DFT results

Q: What does r²SCAN give for tetragonal Fe2 Mn3 Nb1 (P4/mmm)?
A: The formation energy is 0.2 eV per atom.

Task: estimate the SevenNet-0 (machine-learned potential) result for rhombohedral Cs1 La1 Se1 Te1 (R3m).
Answer: lowest optical phonon at the zone centre (negative if imaginary) 45.27 cm⁻¹

Q: What does r²SCAN give for CoIr2Ni3GeSi5 (Pmm2)?
A: The volume is 12 Å³ per atom.

Q: What does GGA-PBEsol give for monoclinic As3 La4 P1 Pd2 Pt2 (C2) ((001) biaxial strain, ε = +1%) (remark: doubtful)?
A: The energy relative to the unstrained cell is 3.325 meV/atom.

Task: estimate the DFT-LDA result for tetragonal Si2 W1 Zr2 (P4/mbm).
Answer: reflectance at 589 nm 52.82 %, refractive index at 589 nm 3.655, extinction coefficient at 589 nm 3.053, refractive index at 193 nm 2.368 and extinction coefficient at 193 nm 2.694

Q: What does LAK give for orthorhombic K2 Mn1 S2 (Ibam) (uniaxial strain ∥ [100]: +1.5%, transverse dimensions constant)?
A: The net magnetic moment is 1.0 μB per atom.

Q: What does r²SCAN give for Mg2Pt2Ga3 (C2/m)?
A: The volume is 17 Å³ per atom.

Task: estimate the HISS result for orthorhombic Cu1 Mg3 O4 (Cmmm).
Answer: net magnetic moment 0.1 μB per atom

Task: estimate the GGA-PBEsol result for trigonal La2 O6 U1 (P-3m1).
Answer: static dielectric constant 25

Task: estimate the AM05 result for K2LiRhF6 (Fm-3m).
Answer: calculated smallest direct gap 1.818 eV

Q: What does MACE-MPA-0 (machine-learned potential) give for trigonal Ge1 Lu1 O6 Te1 (P312)?
A: The lowest optical phonon at the zone centre (negative if imaginary) is 68.65 cm⁻¹.

Task: estimate the r²SCAN result for orthorhombic Al6 Pt1 Ru5 (Cmmm).
Answer: volume 13 Å³ per atom